AM05 run on tetragonal Pb₂ZrSnO₆ (P4/mmm) finished: mean electron mass = 0.31 electron masses
rev-vdW-DF2 run on trigonal WMoSTe₃ (P3m1), -1.2% biaxial strain in the (0001) plane (remark: doubtful) finished: mean electron mass = 0.89 electron masses
WC run on cubic Cs₃Bi (Fm-3m) (remark: doubtful: the gap is so narrow that the bands may be inverted) finished: mean electron mass = 0.11 electron masses
DFT-r2SCAN run on monoclinic Mg₂CdCaSe₄ (Cm) finished: mean electron mass = 0.22 electron masses
GLLB-SC run on monoclinic Ca₃Ga₂N₄ (C2/c) finished: mean electron mass = 0.28 electron masses
DFT-PBEsol run on monoclinic InGa₂Al₃P₆ (Pm), +1.5% biaxial strain in the (010) plane, other dimensions held (remark: doubtful) finished: mean electron mass = 0.41 electron masses
PBE+D2 run on monoclinic Mo₄Se₃Te₅ (Pm), -3% biaxial strain in the (001) plane, other dimensions held (remark: doubtful) finished: mean electron mass = 0.43 electron masses
GFN1-xTB (tight binding) run on hexagonal MoSSe (P-6m2), +1.2% biaxial strain in the (0001) plane (remark: doubtful: it relaxed to a cell whose proportions differ from the given one's by over 8%) finished: mean electron mass = 0.80 electron masses
revPBE run on α-SnS (Pnma), +1% uniaxial strain along [001] finished: mean electron mass = 0.20 electron masses [measured: unstrained SnS (Pnma): electron mass = 0.45 m_e (density-of-states, approximate)]
DFT-PBE run on Mg2CdZnS4 (Pm) finished: mean electron mass = 0.20 electron masses
DFT (LDA) run on monoclinic Y₅InN₆ (C2/m) finished: mean electron mass = 0.27 electron masses
DFT-PBE run on orthorhombic ZrSiO₄ (Imm2), +3.6% shear strain between [100] and [001] finished: mean electron mass = 0.69 electron masses
DFT-PBEsol run on orthorhombic MgZnO₂ (Ima2) finished: mean electron mass = 0.25 electron masses
r2SCAN+D3(BJ) run on hexagonal InGaS₂ (P-6m2) finished: mean electron mass = 0.19 electron masses
PBE+D3 run on trigonal SnHgZnTe₃ (P3m1) finished: mean electron mass = 0.12 electron masses
DFT-PBEsol run on cubic Pb₂ZrTiO₆ (Fm-3m) (remark: doubtful) finished: mean electron mass = 0.71 electron masses
GLLB-SC run on orthorhombic ScPb₂SbO₆ (Imm2), -2.4% biaxial strain in the (100) plane (remark: doubtful) finished: mean electron mass = 0.40 electron masses
DFT-PBE run on LiInSnO4 (Pmc21) finished: mean electron mass = 0.27 electron masses
DFT (LDA) run on trigonal YLiOSe (P3m1) finished: mean electron mass = 0.82 electron masses
DFT-PBEsol run on γ-Ca₂SiO₄, -4.5% biaxial strain in the (001) plane finished: mean electron mass = 0.56 electron masses
GFN1-xTB (tight binding) run on trigonal W₃MoS₂Se₆ (P3m1), -0.8% biaxial strain in the (0001) plane (remark: doubtful) finished: mean electron mass = 1.04 electron masses
DFT (LDA) run on tetragonal NaBiTi₂O₆ (P4/mmm) finished: mean electron mass = 0.67 electron masses
DFT-PBEsol run on orthorhombic Sn₂SiGeO₈ (Pmmm), +1% biaxial strain in the (001) plane, other dimensions held finished: mean electron mass = 0.20 electron masses
DFT-PBEsol run on Li2TaNbO6 (R3) (remark: doubtful) finished: mean electron mass = 2.46 electron masses
DFT-PBEsol run on orthorhombic Cs₂LiVS₄ (Fddd), -1.2% uniaxial strain along [010] finished: mean electron mass = 1.52 electron masses
DFT-PBEsol run on orthorhombic Hf₃TiO₈ (Immm), -3% uniaxial strain along [100] (remark: doubtful) finished: mean electron mass = 1.12 electron masses
DFT-PBEsol run on orthorhombic Ba₂BiTaO₆ (Amm2), on the lattice of Pb2BiTaO6 finished: mean electron mass = 1.04 electron masses
GFN1-xTB (tight binding) run on monoclinic B₃NPAs (Cm) finished: mean electron mass = 0.38 electron masses
DFT-PBE run on As₄Se₄BrClI₂, freestanding sheet, +0.75% uniaxial strain along a shortest lattice vector (remark: doubtful: the k-points may have missed a band edge, or a crossing of bands) finished: mean electron mass = 0.43 electron masses
DFT-r2SCAN run on hexagonal SiO₂ (P6₃22), -0.75% biaxial strain in the (11-20) plane finished: mean electron mass = 0.57 electron masses [measured: SiO2 (amorphous): electron mass = 0.5 m_e (film, tunnelling effective mass, thermally grown thin oxide, Fowler-Nordheim tunnelling)]
DFT (LDA) run on orthorhombic In₂GaAl₂Sb₅ (Imm2) finished: mean electron mass = 0.03 electron masses
DFT-PBE run on rhombohedral Ga₅P₂As₃ (R3m), -3% biaxial strain in the (0001) plane finished: mean electron mass = 0.05 electron masses